| Compound | Case | Functional | Remark | Result |
|---|---|---|---|---|
| α-cristobalite SiO2(101) surface with 4.9 single silanol groups per nm² | O atom (in C3H9O4Si; bonded to H and O; donating an H bond to O) of the adsorbed product of the step O-SiHMe(OEt)* + O3 → O-SiMe(OEt)(OOOH)* (earlier: SiHMe(OEt)2 binds at O-H and loses OEt as EtOH), surface coverage 0.61 nm⁻² | HSE06 ΔSCF on r2SCAN+rVV10 geometries | its lab check passed, but had no case like this; the product may have lower forms; less sure, as electrons probably drifted into a level that the hole pulls down | O 1s binding energy (referenced to the vacuum level of the adsorbate-free surface, calibrated to one measured line) 539.78 eV; O 1s BE shift from the substrate signal 1.83 eV |
| clean amorphous Al2O3 | surface O atom (bonded to H and 2 Al; level with the adsorbate-free surface's top heavy atom) beside reacted HBr (split into Br (on Al) and H (on O)), surface coverage 0.90 nm⁻² | PBEsol ΔSCF on r2SCAN+rVV10 geometries | its lab check passed, but had no case like this; one small patch, and a learned potential made the glass; other products may be lower | O 1s binding energy (referenced to the vacuum level of the adsorbate-free surface, calibrated to one measured line) 538.94 eV; O 1s BE shift from the substrate signal 2.05 eV |
| TiO2(001) (anatase, hydroxylated, terminal OH at 4.7 nm⁻²) | O atom (bonded to Mo) of intact adsorbed MoO2Cl2, surface coverage 0.78 nm⁻² | PBEsol ΔSCF on r2SCAN+rVV10 geometries | its lab check passed, but had no case like this; the real surface's full reconstruction is left out | O 1s binding energy (referenced to the vacuum level of the adsorbate-free surface, calibrated to one measured line) 537.10 eV; O 1s BE shift from the substrate signal 1.42 eV |
| amorphous HfO2 surface at a coverage of 6.7 OH per nm² | surface O atom (bonded to 2 Hf, and to N of the adsorbate; 2.2 Å below the adsorbate-free surface's top heavy atom) beside intact adsorbed NH, surface coverage 0.84 nm⁻² | PBEsol ΔSCF on r2SCAN+rVV10 geometries | its lab check passed, but had no case like this; one small patch, and a learned potential made the glass; a bond of the surface opens | O 1s binding energy (referenced to the vacuum level of the adsorbate-free surface, calibrated to one measured line) 536.17 eV; O 1s BE shift from the substrate signal 1.66 eV |
| Ge(100)-(2×1), with one OH and one H on each dimer, and every OH on the same side of the row | surface O atom (bonded to H and Ge, and to Hf of the adsorbate; 0.1 Å above the adsorbate-free surface's top heavy atom) beside reacted HfCl4 (split into Cl3HHfO (with OH from the slab, on O) and Cl (on Ge)), coverage 0.78 per nm² | PBEsol ΔSCF on r2SCAN+rVV10 geometries | its lab check passed, but had no case like this; other products may be lower | O 1s binding energy (referenced to the vacuum level of the adsorbate-free surface, calibrated to one measured line) 536.99 eV |
| hydroxylated wurtzite ZnO(0001) surface with 5.6 OH per nm² in bridge sites | surface O atom (bonded to 2 H and Zn; donating 2 H bonds to O; 0.6 Å above the adsorbate-free surface's top heavy atom) beside reacted SiH2Cl2 (split into ClH2Si (on O) and Cl (on Zn)), surface coverage 0.92 nm⁻² | HSE06 ΔSCF on r2SCAN+rVV10 geometries | its lab check passed, but had no case like this; the slab has an unscreened polarization field; the slab's own field lowers the top's lines by roughly 0.2 eV against the substrate's; other products may be lower | O 1s binding energy (referenced to the vacuum level of the adsorbate-free surface, calibrated to one measured line) 535.85 eV; O 1s BE shift from the substrate signal 2.73 eV |
| bare θ-TaN(0001), ending in Ta | O atom (in C6MoO6; bonded to C; one of 2 alike) of reacted Mo(CO)6 (split into C5MoO5 (on Ta) and CO (on Ta)), surface coverage 1.12 nm⁻² | PBEsol ΔSCF on r2SCAN+rVV10 geometries | its lab check passed, but had no case like this; the surface is metastable, as it has a lower form; other products may be lower; a charge-transfer final state, so the main line may lie higher | binding energy of the O 1s photoemission line (zero at the Fermi level, calibrated using one measured line) 532.66 eV |
| β-Si3N4(0001) with 6.0 OH and 6.0 NH per nm² | surface O atom (bonded to H and Si, and to Al of the adsorbate; donating an H bond to N; 0.1 Å below the adsorbate-free surface's top heavy atom) beside intact adsorbed AlEt3, coverage 0.67 per nm² | HSE06 ΔSCF on r2SCAN+rVV10 geometries | its lab check passed, but had no case like this; the surface is metastable, as it has a lower form | O 1s binding energy (referenced to the vacuum level of the adsorbate-free surface, calibrated to one measured line) 538.34 eV |
| bare Cu(100) surface | O atom (bonded to N) of intact adsorbed NO, surface coverage 0.99 nm⁻² | RPBE ΔSCF on r2SCAN+rVV10 geometries | - | binding energy of the O 1s photoemission line (zero at the Fermi level, calibrated using one measured line) 530.13 eV |
| hydroxylated monoclinic ZrO2(-111), with 4.5 bridging OH per nm² | surface O atom (bonded to 2 Zr, and to Hf of the adsorbate; 0.4 Å below the adsorbate-free surface's top heavy atom) beside the adsorbed product of the step O-H* + O-Hf(NMe2)3* → (O)2Hf(NMe2)2* + HNMe2 (earlier: Hf(NMe2)4 binds at O-H and loses NMe2 as HNMe2), coverage 0.75 per nm² | PBEsol ΔSCF on r2SCAN+rVV10 geometries | its lab check passed, but had no case like this; the product may have lower forms | O 1s binding energy (referenced to the vacuum level of the adsorbate-free surface, calibrated to one measured line) 534.43 eV; O 1s BE shift from the substrate signal -0.40 eV |
| (110) face of silicon whose topmost atoms each carry a single hydrogen atom | O atom (in HO4Ru; bonded to Ru, and to 2 Si of the surface) of reacted RuO4 (split into HO3Ru (with H from the slab, on Si) and O (on Si)), surface coverage 0.80 nm⁻² | PBEsol ΔSCF on r2SCAN+rVV10 geometries | its lab check passed, but had no case like this; other products may be lower | O 1s binding energy (referenced to the vacuum level of the adsorbate-free surface, calibrated to one measured line) 535.94 eV |
| hydroxylated hexagonal La2O3(0001) (10.0 OH/nm²) | surface O atom (bonded to H and 2 La, and to Zr of the adsorbate; donating an H bond to O; 0.1 Å below the adsorbate-free surface's top heavy atom) beside the adsorbed product of the step O-H* + O-Zr(C5H5)(NMe2)2* → (O)2Zr(C5H5)(NMe2)* + HNMe2 (earlier: ZrCp(NMe2)3 binds at O-H and loses NMe2 as HNMe2), surface coverage 0.83 nm⁻² | PBEsol ΔSCF on r2SCAN+rVV10 geometries | its lab check passed, but had no case like this; one of several forms of this termination; the surface is metastable, as it has a lower form; the product may have lower forms; a little less sure, as it converged slowly | O 1s binding energy (referenced to the vacuum level of the adsorbate-free surface, calibrated to one measured line) 534.64 eV |
| monoclinic HfO2(001) film with Ti3AlC(001) top and bottom electrodes | O atom (bonded to 1 Al at 2.01 Å, 1 Ti at 2.03 Å and 2 Hf at 2.09 to 2.12 Å; 2.4 Å from the defect's centre; 1.5 Å into the monoclinic HfO2(001) from the electrode's outer plane) at interstitial H (1.8 Å into the monoclinic HfO2(001) from the electrode's outer plane) in a stack | PBEsol ΔSCF on r2SCAN geometries | atoms' shifts narrowly missed their lab check; one small model of the interface; the stack's own moments are left out; the oxide's binding energies are probably too high | O 1s CEBE (zero at E_F, scale calibrated to one measured line) 531.41 eV |
| bare (111) surface of cubic bixbyite In2O3 | O atom (bonded to H and C, and to In of the surface; donating an H bond to O) of intact adsorbed EtOH, surface coverage 0.56 nm⁻² | HSE06 ΔSCF on r2SCAN+rVV10 geometries | - | O 1s binding energy (referenced to the vacuum level of the adsorbate-free surface, calibrated to one measured line) 538.04 eV; O 1s BE shift from the substrate signal 3.14 eV |